DFT results

crystal	system	theory	remark	monolayer thickness (from the uncoated surface's top atom to the molecules', not counting H) [Å]
fully OH-capped 4H-SiC(0001) surface, one OH per topmost Si	ordered monolayer of the silanetriol C11H26O4Si (O-H* + R-Si(OH)3 → O-Si(OH)2R* + H2O, R = 11-hydroxyundecyl), 4.07 molecules per nm², 1 per cell	rev-vdW-DF2	this kind of calculation missed its lab check; on the hexagonally stacked one of this polytype's two terraces; the silanes aren't cross-linked	13.0